{"formula": "ZrPd3Zn2", "sg": "P4/mmm", "xc": "r2SCAN", "Pd–Zn nearest-neighbor distance [Å]": 2.63, "Zr–Pd nearest-neighbor distance [Å]": 2.91}
{"formula": "tetragonal Cs₂TlCa₂F₇", "sg": "I4/mmm", "xc": "r2SCAN", "Ca–F nearest-neighbor distance [Å]": 2.22, "Cs–F nearest-neighbor distance [Å]": 2.97, "Tl–F nearest-neighbor distance [Å]": 3.13}
{"formula": "tetragonal La₁₂ZnSn₃", "sg": "P4/mmm", "xc": "r2SCAN", "closest La–La contact distance [Å]": 3.51, "La–Zn nearest-neighbor distance [Å]": 3.51, "La–Sn nearest-neighbor distance [Å]": 3.56}
{"formula": "monoclinic CaZn₃Si₂", "sg": "C2/m", "xc": "r2SCAN", "closest Si–Si contact distance [Å]": 2.36, "Zn–Si nearest-neighbor distance [Å]": 2.42, "Ca–Si nearest-neighbor distance [Å]": 3.11}
{"formula": "monoclinic Ag₃InBr₂F₆", "sg": "C2/m", "xc": "r2SCAN", "In–F nearest-neighbor distance [Å]": 2.08, "Ag–F nearest-neighbor distance [Å]": 2.33, "Ag–Br nearest-neighbor distance [Å]": 2.56}
{"formula": "orthorhombic Mo₁₂CoSi₃", "sg": "Pmmm", "xc": "r2SCAN", "closest Mo–Mo contact distance [Å]": 2.42, "Mo–Co nearest-neighbor distance [Å]": 2.72, "Mo–Si nearest-neighbor distance [Å]": 2.72}
{"formula": "Sc2SnSe4", "sg": "Fd-3m", "xc": "r2SCAN+rVV10", "Sc–Se nearest-neighbor distance [Å]": 2.72, "Sn–Se nearest-neighbor distance [Å]": 2.78}
{"formula": "orthorhombic HfMo₅", "sg": "Cmmm", "xc": "r2SCAN", "closest Mo–Mo contact distance [Å]": 2.68, "Hf–Mo nearest-neighbor distance [Å]": 2.78}
{"formula": "Cs3Ag2NpBr9", "sg": "P-3m1", "xc": "r2SCAN+U", "Ag–Br nearest-neighbor distance [Å]": 2.72, "Np–Br nearest-neighbor distance [Å]": 2.78, "Cs–Br nearest-neighbor distance [Å]": 3.69}
{"formula": "ScTiC2", "sg": "P63/mmc", "xc": "r2SCAN", "closest C–C contact distance [Å]": 1.67, "Ti–C nearest-neighbor distance [Å]": 2.12, "Sc–C nearest-neighbor distance [Å]": 2.44}
{"formula": "monoclinic Ba₁₂Ag₂Au₅", "sg": "C2/m", "xc": "r2SCAN", "closest Ag–Ag contact distance [Å]": 2.92, "Ba–Au nearest-neighbor distance [Å]": 3.18, "Ba–Ag nearest-neighbor distance [Å]": 3.32}
{"formula": "monoclinic SrCuMgF₆", "sg": "C2/c", "xc": "r2SCAN+U", "Cu–F nearest-neighbor distance [Å]": 1.90, "Mg–F nearest-neighbor distance [Å]": 1.96, "Sr–F nearest-neighbor distance [Å]": 2.43}